First-principles data

PBEsol run on Si-I, Wᵢ, most stable configuration on the diffusion path (remark: the same calculation in r2SCAN missed its lab check) finished: minimum principal component of the elastic dipole tensor, charge state +1, Fermi level at the valence band maximum (positive for expansion) = 0.8 eV, median eigenvalue of P_ij for q = +1 and E_F = E_v (positive = lattice expansion) = 2.3 eV, largest principal value of the elastic dipole tensor in charge state +1 with the Fermi level at the VBM (positive for lattice expansion) = 2.3 eV
RPBE//rev-vdW-DF2 run on decomposition of adsorbed Al(CH₃)₃Cl to adsorbed Al(CH₃)₂Cl and adsorbed CH₃ on the Mo(111) surface finished: forward activation barrier from the adsorbed reactant = 0.02 eV
r2SCAN+rVV10 run on MeOH adsorbed on fluorinated bixbyite Y2O3(111), with 3.1 bridging F per nm², coverage 0.52 × 10¹⁴ cm⁻², molecular state finished: slab deformation energy = 0.15 eV, adsorbate contribution to the deformation energy = 0.03 eV, adsorbate-surface interaction energy E_int at the adsorbed geometry = -1.36 eV, nonlocal dispersion component of E_ads = -0.16 eV, ZPE change on adsorption = 0.06 eV, highest normal-mode wavenumber of the adsorbate in the harmonic approximation = 3272 cm⁻¹
r2SCAN run on RuAl (space group Pm-3m), vacancy-mediated Pd diffusion, on the Ru sublattice, in a pair with one Ru vacancy (remark: not checked against measurements; activation energies built on it missed their lab check) finished: activation energy for migration in three dimensions = 2.29 eV, maximum saddle-point energy of the dopant-moving jumps, with the lowest dopant–vacancy pair as zero = 1.91 eV
HSE06 run on hydrogen interstitial (H_i) in amorphous InGaZnO₄, independent structural model 8 with 168 atoms (remark: a learned potential made the glass; the activation energy is too high, to judge by measurements; corrected for the glass's own relaxation) finished: long-range migration barrier from the lowest-energy site, charge state +1 = 1.43 eV
r2SCAN+rVV10 run on slab model of the tetragonal ZrO₂ (101) surface (P42/nmc, free-standing, 5 cation layers), orientation given for a 3.6 × 3.6 × 5.2 Å bulk cell, top and bottom each with 1 × (O exchanged for 2 Cl) per 45 Å² (remark: not checked against measurements) finished: cation interlayer distance d_1,2, counted from the surface and averaged over the two sides of the slab = 2.960 angstrom, cation interlayer distance d_2,3, counted from the surface and averaged over the two sides of the slab = 2.961 angstrom
RPBE run on Zn migration along the Σ5 (210)[001] symmetric tilt grain boundary in fcc Cu (remark: the same calculation in r2SCAN missed its lab check) finished: activation energy for diffusion along [1-20] (including any defect formation energy) = 0.71 eV
HSE06 on r2SCAN+rVV10 geometries run on aluminum- and molybdenum-doped TiO₂ anatase (2 Al and 1 Mo in place of titanium in 16 formula units), lowest-energy configuration in the search, zero-stress geometry, symmetry P-4m2 (remark: not checked against measurements) finished: calculated band gap E_g = 3.6 eV
ωB97M(2)//PBE0-D3(BJ) run on gas-phase reaction Sn(nPr)Cl3 → SnHCl3 + propene (remark: not checked against measurements) finished: ΔH(298 K) of reaction = 127.7 kJ/mol
rev-vdW-DF2//r2SCAN+rVV10 run on a-SiO₂ with an OH site density of 4.1 sites/nm², MoO2Cl2 adsorbed on a full inhibitor layer of hexamethyldisilazane (bound by SiMe3(NHSiMe3) + H* → SiC3H9* + SiC3H11N; 2.8 per nm²), less one molecule per cell,, in-plane cell area 1.45 nm² (remark: not checked against measurements; one patch of a glass that a learned potential made; the slab has a lower form) finished: E_ads of the molecule (negative = bound) = -0.45 eV
r2SCAN on r2SCAN+rVV10 geometries run on amorphous Al2O3 with 7.2 OH per nm², surface O atom (bonded to H and Al, and to Si of the adsorbate; donating an H bond to Cl; 0.5 Å below the adsorbate-free surface's top heavy atom) beside reacted SiMe2Cl2 (split into C2H6ClSi (on O) and Cl (with no bond to the surface)), coverage 0.90 per nm² (remark: one small patch, and a learned potential made the glass; the surface is metastable, as it has a lower form; other products may be lower) finished: Bader charge on O in the ground state = -1.54 e, Bader charge on O in the core-hole state, including the charge of the hole = -0.93 e
r2SCAN+rVV10 run on free-standing (011) slab of polar orthorhombic (Pca21) HfO₂ with 8 cation layers, polar direction c, surface excess of 3 O per 37 Å² on each side, as peroxo species (remark: not checked against measurements) finished: mean cation–anion bond length in cation layer 7 (numbered from the positively polarized face) = 2.119 angstrom, mean cation–anion bond length in cation layer 8 (numbered from the positively polarized face) = 2.146 angstrom
r2SCAN run on amorphous gallium zinc oxide with an atomic Ga:Zn ratio of 1:2, O atom (bonded to 2 Ga and 1 Zn; 3.27 Å from the defect) at an O vacancy (charge 0; the missing O was bonded to 1 Ga and 2 Zn; nearest metals Zn at 1.4 Å, Ga at 1.5 Å, Zn at 2.2 Å, Ga at 3.2 Å and Ga at 3.5 Å) (remark: such values missed their lab check; a learned potential made the glass; the sign means little, as η is near 1) finished: ¹⁷O QCC (C_Q) = 4.89 MHz, asymmetry parameter η of the electric field gradient tensor = 0.93
scalar-relativistic PBE0 run on an isolated pair of neutral Ti and Os atoms, lowest electronic state found, relative to the separate atoms (remark: not checked against measurements) finished: interatomic potential at 0.3 Å = 9364.0 eV, interatomic potential at 0.35 Å = 6257.2 eV, interatomic potential at 0.4 Å = 4276.6 eV, interatomic potential at 0.45 Å = 2992.0 eV, interatomic potential at 0.5 Å = 2148.6 eV, interatomic potential at 0.6 Å = 1176.9 eV
RPBE//rev-vdW-DF2 run on splitting of surface-bound MoO₂(NH₂)Br into surface-bound MoO₂(NH₂) and one bromine adatom on the (001) face of beta-Mo₂N terminated by molybdenum and nitrogen (remark: the top lies below the separated reactants or products) finished: forward activation barrier from the adsorbed reactant = 0.27 eV
DD-PBE0 on HSE06 geometries run on 4H-SiC (space group P6₃mc), Fᵢ-Cᵢ pair, 4H polytype, charge -2, spin 1/2, about Cs symmetry, nucleus: C with 4 Si at 1.84 to 1.90 Å, 2.64 Å from the atom with the most spin, mean of 2 alike finished: isotropic ¹³C hyperfine coupling constant = 61.9 MHz, ¹³C anisotropic hyperfine parameter b (A∥ = a + 2b) = 4.87 MHz, Voronoi atomic spin population ρ = 0.055 electrons